Simulation summary

Compound & Symmetry & System & Theory & Remark & Surface energy relative to the bulk and H2 molecules [J/m²] \\
\hline
alpha-Sn & Fd-3m & (110) surface, 18.8 Å film, hydrogen-capped & DFT-LDA & doubtful: it includes the strain energy of another functional's geometry & 0.418 \\